DFT results

Zr2PdH2, (100) film, about 8 Å thick, with O for the outermost H | r²SCAN | density of states within about 0.2 eV of the Fermi level 0.497 states/eV per atom
UPS in P4/nmm, Br substituting for S, 25% Br | GGA-PBEsol | lattice constant a 3.795 Å | lattice constant c 7.795 Å | mean distance from the doped site to its 5 nearest neighbours 2.890 Å | change in volume per atom 5.026 %
InAl7P4As4 in Pm, Te substituting for P (site 2 of 4), 1 in 16 | r²SCAN+D3(BJ)+SOC (remark: doubtful: it includes the strain energy of another functional's geometry) | substitution energy 1.8 eV
CaIrIn$_4$ in Pmma, (001) surface, slab thickness = 22.3 Å | r²SCAN+SOC | density of states within about 0.2 eV of the Fermi level 0.377 states/eV per atom
Li$_3$Al$_2$GaS$_6$ in Cm | GGA-PBEsol (remark: doubtful) | electron effective mass 0.41 electron masses
MgI$_2$ (magnesium iodide) in R$\bar{3}$m, free-standing 2D crystal, 3 ML | MS1 | ionization energy 6.7 eV
TaW$_3$SSe$_7$ in Cm | GFN1-xTB (tight binding) (remark: doubtful: a reported test of magnetic order or of stability may not show what is said of it) | density of states within about 0.4 eV of the Fermi level 0.340 states/eV per atom
SrCuGe in I4$_1$md, (110) surface, slab thickness = 6.1 Å | SevenNet-0 (machine-learned potential) | surface energy 0.7 J/m²
Sc$_2$PdSi$_2$ in P4/mbm | GGA-PBEsol | formation energy -1.0 eV per atom
PtNi$_2$Cu$_3$ in P3m1, (11$\bar{2}$0) surface, slab thickness = 7.8 Å | optPBE-vdW | density of states within about 0.2 eV of the Fermi level 0.995 states/eV per atom | spin polarisation near the Fermi level -42.86 % | largest spin moment on one atom 0.620 μB
Zr$_3$Ti$_3$CoS$_2$ in P$\bar{6}$2m | LAK (remark: doubtful: it includes the strain energy of another functional's geometry) | formation energy -0.8 eV per atom
MgCuP in F$\bar{4}$3m, (110) surface, slab thickness = 8.2 Å | GGA-PBEsol | surface energy 0.8 J/m²